Q: What does r2SCAN+D3(BJ)+SOC give for zirconium niobium tungsten carbide (ZrNb2WC4) (space group C2/m)?
A: The atomic volume is 11 Å^3/atom.

Task: estimate the MACE-MPA-0 (machine-learned potential) result for In6NP4As (space group P3m1).
Answer: bulk elastic modulus 65 GPa

Q: What does GGA-PBEsol give for rubidium potassium cesium phosphide (RbKCsP) (space group P6_3mc) (remark: without LO-TO splitting)?
A: The maximum zone-center phonon frequency (no LO-TO splitting) is 175 1/cm.

Q: What does B3LYP give for magnesium cadmium mercury telluride (Mg4CdHgTe6) (space group P1)?
A: The atomic volume is 36 Å^3/atom.

Task: estimate the HSE result for zirconium niobium silver antimonide (ZrNbAg12Sb2) (space group I4/mmm).
Answer: calculated band gap Eg 0.0 eV

Task: estimate the HSE06+D3 result for CH7P7O4 (space group Pc) (-1% biaxial strain in the (100) plane).
Answer: a 3.764 Å, lattice constant b 8.648 Å, c 17.10 Å, density 1.802 g/cm^3, average nearest-neighbor distance 1.480 Å and shortest P nearest-neighbour distance 1.405 Å

Q: What does M06-SX give for GaIn3P2Sb2 (space group Cm)?
A: The calculated band gap Eg is 0.3 eV.

Q: What does DFT-LDA give for chalcopyrite silver gallium selenide (+1.5% shear strain between [110] and [001]) (remark: doubtful: the gap is so narrow that the bands may be inverted)?
A: The electron effective mass m* is 0.04 mₑ.

Task: estimate the GGA-PBEsol result for the Sc-Mn-Ni compound Sc2MnNi2 (space group Immm) (remark: not the ground state).
Answer: magnetic moment per atom 0.6 μ_B/atom

Task: estimate the PBE0 result for hexagonal diamond (carbon).
Answer: calculated band gap Eg 5.2 eV
As measured, C (diamond, Fd-3m) has a band gap of 5.45 eV (undoped).

Q: What does mBEEF give for strontium copper arsenide (SrCu6As2) (space group P4/mmm) (remark: doubtful: it includes the strain energy of another functional's geometry)?
A: The formation energy from the elements is -0.3 eV/atom.

Q: What does r²SCAN give for Pb6S2SeTe3 (space group C2/m)?
A: The median optical transition energy is 2.610 eV.